Calculated properties

r²SCAN+rVV10 predicts that HfNb$_{3}$Se$_{2}$ (space group P4mm) has a magnetic moment per atom of 0.0 μ_B/atom.